DFT results

- ordered Bi2Te1.5Se1.5 (R3m), holes in the valence band: r2SCAN + SOC (remark: The undoped crystal's own electrons and holes change the coefficient by 10 μV/K or more up to 10¹⁹ per cm³ at 300 K, up to 10²⁰ at 600 K and up to 10²⁰ at 900 K, and the second set's often at heavier doping and lower temperature too. Those values hang on the gap, and on giving electrons and holes the same relaxation time. r2SCAN usually makes a gap too narrow. HSE06 gives these bands a gap of 0.17 eV) Seebeck coefficient at 600 K (doping 1e+18 per cm³) 38 μV/K, Seebeck coefficient at 600 K (doping 1e+19 per cm³) 110 μV/K
- Pt1 S5 Ta1 (Cmcm), holes in the valence band: r2SCAN + SOC (remark: The undoped crystal's own electrons and holes change the coefficient by 10 μV/K or more up to 10²⁰ per cm³ at 300 K, up to 10²¹ at 600 K and up to 10²¹ at 900 K, and the second set's often at heavier doping and lower temperature too. Those values hang on the overlap, and on giving electrons and holes the same relaxation time. r2SCAN can close a real gap. HSE06 gives these bands no gap) Seebeck coefficient at 600 K (doping 1e+18 per cm³) 6 μV/K, Seebeck coefficient at 600 K (doping 1e+19 per cm³) 6 μV/K, Seebeck coefficient at 600 K (doping 1e+20 per cm³) 7 μV/K
- TlHgAsS3 (Cmce), electrons: HSE06 + SOC Seebeck coefficient at 600 K (doping 1e+21 per cm³) -97 μV/K
- Al4 C6 Zr3 (R-3m), conduction-band electrons: r2SCAN + SOC (remark: The undoped crystal's own electrons and holes change the coefficient by 10 μV/K or more up to 10²¹ per cm³ at 300 K, up to 10²¹ at 600 K and up to 10²¹ at 900 K, and the second set's often at heavier doping and lower temperature too. Those values, of which some even have their sign reversed, hang on the overlap, and on giving electrons and holes the same relaxation time. r2SCAN can close a real gap. HSE06 gives these bands no gap) Seebeck coefficient at 600 K (doping 1e+18 per cm³) 4 μV/K, Seebeck coefficient at 600 K (doping 1e+19 per cm³) 4 μV/K
- Cu2 O3 Si1 (Imm2), holes in the valence band: HSE06 + SOC Seebeck coefficient at 600 K (doping 1e+18 per cm³) 827 μV/K, Seebeck coefficient at 600 K (doping 1e+19 per cm³) 628 μV/K, Seebeck coefficient at 600 K (doping 1e+20 per cm³) 431 μV/K, Seebeck coefficient at 600 K (doping 1e+21 per cm³) 238 μV/K
- Bi2 Se2 Te1 (R3m), conduction-band electrons: r2SCAN + SOC (remark: The undoped crystal's own electrons and holes change the coefficient by 10 μV/K or more up to 10¹⁸ per cm³ at 300 K, up to 10¹⁹ at 600 K and up to 10²⁰ at 900 K, and the second set's often at heavier doping and lower temperature too. Those values hang on the gap, and on giving electrons and holes the same relaxation time. r2SCAN usually makes a gap too narrow. HSE06 gives these bands a gap of 0.05 eV) Seebeck coefficient at 600 K (doping 1e+18 per cm³) -21 μV/K
- Bi1 Sb1 Te3 (P2/m), holes in the valence band: HSE06 + SOC Seebeck coefficient at 600 K (doping 1e+21 per cm³) 61 μV/K
- CsReF8 (P4/nmm), holes: HSE06 + SOC (remark: The holes are so heavy that they may hop rather than move in bands, which the calculation assumes) Seebeck coefficient at 600 K (doping 1e+18 per cm³) 838 μV/K, Seebeck coefficient at 600 K (doping 1e+19 per cm³) 640 μV/K, Seebeck coefficient at 600 K (doping 1e+20 per cm³) 441 μV/K, Seebeck coefficient at 600 K (doping 1e+21 per cm³) 237 μV/K
- Sr2CaSe3 (P-3m1), holes: r2SCAN + SOC Seebeck coefficient at 600 K (doping 1e+21 per cm³) 69 μV/K
- Al1 Ba2 Te4 (P21/m), holes in the valence band: HSE06 + SOC Seebeck coefficient at 600 K (doping 1e+18 per cm³) 0 μV/K, Seebeck coefficient at 600 K (doping 1e+19 per cm³) 0 μV/K, Seebeck coefficient at 600 K (doping 1e+21 per cm³) 4 μV/K
- barium zinc pyrophosphate (P-1), holes in the valence band: HSE06 + SOC (remark: The holes are so heavy that they may hop rather than move in bands, which the calculation assumes) Seebeck coefficient at 600 K (doping 1e+18 per cm³) 775 μV/K, Seebeck coefficient at 600 K (doping 1e+19 per cm³) 576 μV/K, Seebeck coefficient at 600 K (doping 1e+20 per cm³) 378 μV/K, Seebeck coefficient at 600 K (doping 1e+21 per cm³) 184 μV/K
- B2 Ir2 Zn1 (I4/mmm), conduction-band electrons: HSE06 + SOC Seebeck coefficient at 600 K (doping 1e+18 per cm³) 21 μV/K, Seebeck coefficient at 600 K (doping 1e+19 per cm³) 20 μV/K, Seebeck coefficient at 600 K (doping 1e+20 per cm³) 17 μV/K, Seebeck coefficient at 600 K (doping 1e+21 per cm³) -29 μV/K